Calculated properties

rev-vdW-DF2//r2SCAN+rVV10 run on Ge(111):H (one H per top Ge atom) after 2.4 nm⁻² of the H is displaced by Cl, reaction H(surface) + HCl(g) → Cl(surface) + H2(g), simulation cell with a 1.25 nm² cross-section parallel to the surface (remark: r2SCAN+rVV10 missed its lab check on metals) finished: mean reaction energy (from zero up to this coverage) = -0.76 eV, mean reaction energy (from 0.8 per nm² up to this coverage) = -0.75 eV
HSE06//r2SCAN+rVV10 run on 4H-SiC(000-1), with one H on each top C atom, after replacing 9.2 H per nm² by F, reaction H(surface) + 1/2 F2(g) → F(surface) + 1/2 H2(g), 0.98 nm² cell (remark: r2SCAN+rVV10 missed its lab check on metals; a rebuilt layer, which a real surface needn't reach; on the hexagonally stacked one of this polytype's two terraces; this coverage is unstable against its neighbours, or a lower structure was missed) finished: mean reaction energy (from zero up to this coverage) = -2.36 eV
HSE06//r2SCAN+rVV10 run on initially bare Si(100), with buckled dimers (p(2×2)), after adsorbing 0.8 S per nm², reaction S(g) → S(surface), 1.18 nm² cell (remark: r2SCAN+rVV10 missed its lab check on metals) finished: mean reaction energy (from zero up to this coverage) = -4.77 eV